TASK predicts that interstitial O near SiO2 on the (0001) and (000-1) faces of 4H-SiC (0.7 Å into the amorphous SiO2 from interface 1, the Si face, (0001), of 4H-SiC against SiO2, bonded to 1 C + 1 Si at charge +2, bonded to 1 Si at charge -2) (remark: one site in one model; one charge is only metastable; the same calculation in HSE06 missed its lab check) has a transition level above valence band of 4H-SiC (0/-1) of 3.23 eV, a transition level above valence band of 4H-SiC (0/-2) of 3.12 eV and a transition level above valence band of 4H-SiC (-1/-2) of 3.01 eV.
LAK ΔSCF on r2SCAN geometries gives a Ga atom (with a share of the trapped electrons; neighbours O at 1.85, 1.89 and 1.91 Å; nearest metal Ga at 2.60 Å; 1.71 Å from the defect) at an O vacancy (charge 0; the missing O was bonded to 3 Ga; nearest metals Ga at 1.4 Å, Ga at 1.7 Å, Ga at 2.4 Å, Ga at 3.5 Å and In at 3.6 Å) in non-crystalline In–Ga–Zn oxide with [In]:[Ga]:[Zn] = 1:4:1 (remark: not checked against measurements; a learned potential made the glass) a core-level Ga 2p binding-energy shift (relative to its element's mean in the defect-free film) of -0.55 eV.